Simulation summary

| formula | space group | system | method | remark | result |
|---|---|---|---|---|---|
| S at the coincidence interface of Ir(111) with O-terminated α-quartz SiO2(0001) | - | one solute atom per 0.83 nm², matched at 13:4 surface cells, rotated by 13.9°, SiO2 strained by -0.4% and -0.4% | DFT (r2SCAN) | not checked against measurements; an idealized interface, with no sites tried inside the SiO2; the partner has distorted | lowest segregation energy, referenced to a substitutional site in bulk Ir (negative values favour segregation) -2.97 eV |
| fcc Ir Σ3(112)[1-10] symmetrical tilt grain boundary with P solute | - | 1 solute atom per 0.72 nm² | DFT (r2SCAN) | only its sign was checked against measurements | solute-induced change in the work of separation per solute atom in the Rice-Wang model, solute staying where cleavage leaves it (negative = embrittling) -2.58 eV; change in work of separation per area, solute retained at the site exposed by cleavage -0.57 J m-2 |
| AlN(10-10), with one OH on each top Al and one H on each top N, after adsorbing 1.1 HF per nm² | - | periodic surface cell, 0.93 nm² in area | RPBE//r2SCAN+rVV10 | a rebuilt layer, which a real surface needn't reach; the starting surface has a lower form | ΔV_vac relative to the unmodified surface, referenced to the bulk-like potential in the slab interior -0.85 eV |
| reactant complex of the gas-phase reaction Hf(CH3O)3Cp + C6H5OH → Hf(OC6H5)(CH3O)3 + CpH | - | singlet; second reactant: a molecular model of a phenolic hydroxyl; surface modeled: an oxidised carbon mask, or a resist | ωB97X-D3(BJ) | - | Hf–C distance (bond broken in the reaction) 2.51 Å; Mayer bond order (MBO) of the Hf–C bond cleaved during the reaction 1.61; H–O distance (bond broken in the reaction) 0.98 Å; Mayer bond order (MBO) of the H–O bond cleaved during the reaction 0.92; r_Hf–O (bond formed during the reaction) 3.87 Å; Mayer bond order for the hafnium–oxygen bond established in the course of the reaction 0.03 |
| amorphous form of InGaZnO4 | - | O atom (bonded to 2 In and 1 Zn; 2.77 Å from the defect) at interstitial H (charge -1; as H on metal; nearest metals Zn at 1.7 Å, Zn at 1.7 Å, In at 2.6 Å, Ga at 3.3 Å and Zn at 3.3 Å) | LAK on r2SCAN geometries | such values missed their lab check; a learned potential made the glass; usually not the lowest form at this charge | ¹⁷O NMR quadrupolar coupling parameter C_Q 4.62 MHz |
| half-monolayer (2×1) phase of O in triply coordinated sites on Mo(110) | - | surface Mo atom (bonded to O and 10 Mo, and to O of the adsorbate; 1.0 Å below the adsorbate-free surface's top heavy atom) beside intact adsorbed AlMe2(OiPr), at a coverage of 0.89/nm² | PBEsol ΔSCF on r2SCAN+rVV10 geometries | its lab check passed, but had no case like this; at best metastable, as a reacted form is lower | Mo 3d5/2 XPS peak position on a Fermi-referenced binding-energy scale calibrated with one measured line 228.18 eV; ΔBE(Mo 3d5/2) vs. the substrate peak 0.28 eV |
| gas-phase dissociative ionization e⁻ + CoCp(C2H4) → Co(C2H4)⁺ + Cp + 2 e⁻ | - | - | r2SCAN-D4//ωB97X-D3(BJ) | not checked against measurements | E_th (thermochemical, 0 K) 10.38 eV |
| *SiClF2 → *SiF2 + *Cl on Mo5Si3(110) (Si-terminated) | - | - | r2SCAN+rVV10//rev-vdW-DF2 | the same calculation in rev-vdW-DF2 missed its lab check | reaction barrier measured from the adsorbed reactant 0.35 eV |
| N-for-O substitution in amorphous In-Ga oxide with 1 In to every 1 Ga | - | O site originally coordinated by three Ga (1.89, 1.92, 2.20 Å) and one In (2.16 Å), E_F at the CBM, relative to ½N2 and ½O2 | hybrid DFT (HSE06) | a learned potential made the glass; not checked against measurements, and a related check on crystals missed; one site in one model; includes a lasting rearrangement of the glass | formation energy in charge state +1 5.73 eV |
| Si | - | Cr–B defect pair (Cr_i–B_Si), charge +1, spin 2, about Cs symmetry, nucleus: Cr with 1 B at 2.23 Å and 9 Si at 2.47 to 2.82 Å, part of the defect and with the most spin | PBEsol on HSE06 geometries | - | ∫(ρ↑ − ρ↓) dV over the atom's Voronoi cell 2.848 electrons |
| H_i defect in amorphous In-Zn oxide, cation ratio In:Zn = 1:2 | - | averaged over all O with 1 In and 2 Zn nearest neighbours | DFT (r2SCAN) | a learned potential made the glass; not checked against measurements | energy relative to the mean O site, charge state +1 -0.28 eV |
| NiSi | Pnma | interstitial S diffusion, between jumps S replaces a lattice Ni and forces it out, taken at the rate-limiting saddle for 3D migration, where S adjoins 3 Ni and 3 Si and host Ni lies off the regular sites | DFT (r2SCAN) | - | lowest of the three local vibrational mode energies of S (host atoms fixed) 31 meV; second-lowest of the three local vibrational mode energies of S (host atoms fixed) 45 meV; highest vibrational mode energy ħω of S (host atoms fixed) 49 meV |